First-principles data

| Formula | Symmetry | System | Theory | Calculated VBM–CBM gap [eV] |
|---|---|---|---|---|
| Po3Bi2 | R-3m, rhombohedral | freestanding sheet, 2-layer stack | TASK | 0.69 |
| VTiO4 | - | slab model of the (010) surface, ~8 Å thick ({100} of the parent tetragonal lattice) | PBEsol | 0.00 |
| FeWV2 | Fm-3m, cubic | (110) surface, 8.3 Å thick layer | HSE12 | 0.00 |
| GaInSrBaO5 | Cm, monoclinic | - | rMS-RPBEl | 1.90 |
| ScBiS3 | P21/m | - | HISS+SOC | 1.78 |
| Cu2BaP2 | P4/nmm, tetragonal | (100) surface, 6.3 Å thick layer | HSE06 | 0.00 |
| ScTeI | Pmmn, orthorhombic | - | mTASK | 1.77 |
| W2NiP3 | C2/m | - | HSE06 | 0.00 |